Compound; Space group; Case; Theory; Remark; Result
NbIr2Cu; -; (100)-cut slab, about 8 Å thick ({110} on the underlying tetragonal axes), with Ag for the outermost Cu; DFT-r2SCAN; -; mean density of states in a window of roughly ±0.2 eV centred on E_F 0.735 states/eV per atom
rhombohedral Y2Pd4Sn; R-3m; (10-11) surface, 11.6 Å film; DFT-PBEsol; -; workfunction 3.3 eV
trigonal AgAuCuSn; P3m1; (11-20) surface, 6.3 Å film; rev-vdW-DF2; doubtful; mean density of states in a window of roughly ±0.2 eV centred on E_F 0.344 states/eV per atom
trigonal URuSn; P31m; In-on-Sn substitution, 1 in 9; DFT-PBEsol; -; "a 7.223 Å; unit-cell edge length c 3.961 Å; average distance from the dopant site to its 4 nearest neighbors 2.758 Å; atomic volume change ΔΩ/Ω_0 -0.048 %"